Simulation summary

Cr3TaCN3 (P3m1)
functional: WC
DOS within ~0.2 eV of E$_F$: 0.414 states/eV per atom

MnBi2P2I2 (R-3m), -1.5% biaxial strain in the (0001) plane
functional: rev-vdW-DF2
remark: doubtful
DOS within ~0.2 eV of E$_F$: 0.182 states/eV per atom
spin polarization near the Fermi level: -8.43 %

ZrTa4C5 (R-3m), -1.5% biaxial strain in the (0001) plane
functional: DFT (PBEsol)
DOS within ~0.2 eV of E$_F$: 0.282 states/eV per atom
E$_{strain}$: 10.06 meV atom⁻¹
average in-plane stress (tensile positive): -9.477 GPa

VTiC2 (P-6m2)
functional: DFT (PBE)
DOS within ~0.2 eV of E$_F$: 0.479 states/eV per atom
average Fermi velocity: 4.243 10⁵ m/s